Computed values

crystal	system	functional	remark	result
amorphous In-Ga oxide (In:Ga = 1:5)	O atom (bonded to 3 Ga; 3.39 Å from the defect) at an O vacancy (charge 0; the missing O was bonded to 4 Ga; nearest metals Ga at 1.9 Å, Ga at 1.9 Å, Ga at 2.4 Å, Ga at 2.8 Å and Ga at 3.1 Å)	r²SCAN	such values missed their lab check; a learned potential made the glass; includes a lasting rearrangement of the glass	quadrupole coupling C_Q of ¹⁷O 3.26 MHz; field-gradient asymmetry η 0.49
amorphous indium-zinc oxide (1:2 In:Zn)	O atom (bonded to 2 In and 2 Zn; 3.40 Å from the defect) at interstitial H (charge -1; as a hydroxyl; nearest metals Zn at 2.5 Å, In at 2.8 Å, Zn at 2.9 Å, Zn at 3.1 Å and In at 3.1 Å)	HSE06 on r2SCAN geometries	such values missed their lab check; a learned potential made the glass; it may ionize in a larger cell; metals trap two of the electrons, and in HSE06 such forms are almost never as stable as charge +1	quadrupole coupling C_Q of ¹⁷O -4.24 MHz